{"formula": "Cl atom adsorbed on the surface of a freestanding 1T-HfSe2 monolayer", "xc": "HSE06", "remark": "such sites, shapes and spins missed their lab check", "h_Cl above the outer atomic plane (q = -1) [Å]": 1.74, "Bader (QTAIM) charge of the Cl atom, q = -1 [e]": -0.64}
{"formula": "substrate-free 1L 2H-WS2 with one Cl adatom", "xc": "HSE06", "remark": "such sites, shapes and spins missed their lab check", "h_Cl above the outer atomic plane (q = 0) [Å]": 2.45, "Bader (QTAIM) charge of the Cl atom, q = 0 [e]": -0.31, "overall spin moment when the charge is -1 [μB]": 0.0, "shortest Cl–S bond length, charge state -1 [Å]": 3.07, "h_Cl above the outer atomic plane (q = -1) [Å]": 2.48, "Bader (QTAIM) charge of the Cl atom, q = -1 [e]": -0.74}